Rb2TeSOF4 (space group Cm); r2SCAN; CBM effective mass: 0.95 m0